Crystal, Space group, Functional, Remark, Excess enthalpy over a mechanical mixture of P4/ncc WSe3 and P4/ncc MoSe3 [meV/atom]
ordered Mo0.5W0.5Se3, P4cc, HSEsol, doubtful: it includes the strain energy of another functional's geometry, -1.360
Mo3WSe12, P4, r2SCAN+rVV10, doubtful: it includes the strain energy of another functional's geometry, -0.431